[PBEsol] BaNiSi [P4/nmm, No. 129], (100) surface, 6.0 Å thick film: electronic density of states near the Fermi level (within about 0.2 eV) = 0.856 states/eV per atom